## monoclinic TlLu(CO₃)₂ (C2/c)
DFT-r2SCAN results
average Tl vibrational frequency ωav: 48 1/cm
average Lu vibrational frequency ωav: 128 1/cm
average C vibrational frequency ωav: 1006 1/cm
average O vibrational frequency ωav: 490 1/cm

## tetragonal Cu₂CrS₄ (I4̄2m)
r2SCAN+rVV10 results
average Cu vibrational frequency ωav: 157 1/cm
average Cr vibrational frequency ωav: 333 1/cm
average S vibrational frequency ωav: 273 1/cm

## cubic ordered InSb₀.₁₂₅As₀.₈₇₅ (F4̄3m)
r2SCAN+rVV10 results
average phonon frequency ⟨ω⟩: 142 1/cm
Debye temperature from the mean lattice vibrational frequency: 273 K
largest gap in the phonon spectrum: 0 1/cm
zero-point energy: 26.5 meV/atom
gravimetric heat capacity at constant volume (298 K): 0.243 J/(g K)

## orthorhombic SrGa₄O₇ (Pmn2₁)
DFT-r2SCAN results
average Sr vibrational frequency ωav: 94 1/cm
average Ga vibrational frequency ωav: 252 1/cm
average O vibrational frequency ωav: 462 1/cm